Calculated properties

an O vacancy holding one H in amorphous In-Ga-Mg oxide (In:Ga:Mg = 1:1:1), mean over sites | r²SCAN + transition-state theory (remark: a learned potential made the glass; not checked against measurements) | log10(rate/s⁻¹) at T = 100 °C, hydroxyl formation from H bound to metal, lowest-barrier hop, defect charge +1: -0.1 | log10(rate/s⁻¹) at T = 250 °C, hydroxyl formation from H bound to metal, lowest-barrier hop, defect charge +1: 3.7 | log10(rate/s⁻¹) at T = 400 °C, hydroxyl formation from H bound to metal, lowest-barrier hop, defect charge +1: 5.9